DFT results

According to PBEsol on HSE06 geometries, a Si dangling bond (backed by three O) with added F (charge 0; 2.9 Å into the amorphous SiO2 from the interface; nearest its centre are F at 0.8 Å, Si at 0.8 Å and O at 2.0 Å) in a stack of SiO2 on Si(001) (remark: atoms' shifts narrowly missed their lab check; one small model of the interface) has a change in initial-state Si 2p binding energy caused by the defect at one atom 3.6 Å from its centre of 0.04 eV, a mean initial-state O 1s core-level shift (CLS) in binding energy due to the defect for 3 atoms at 3.6 Å from its centre (lower in value of 2 inequivalent sets there) of -0.01 eV, a defect-induced initial-state O 1s binding-energy shift for one atom 3.6 Å from the defect center (higher-valued of 2 site types at that distance) of 0.04 eV, a change in initial-state Si 2p binding energy caused by the defect at one atom 3.8 Å from its centre of 0.01 eV, a change in initial-state O 1s binding energy caused by the defect at one atom 3.9 Å from its centre of -0.08 eV and a change in initial-state O 1s binding energy caused by the defect at one atom 4.1 Å from its centre of 0.09 eV.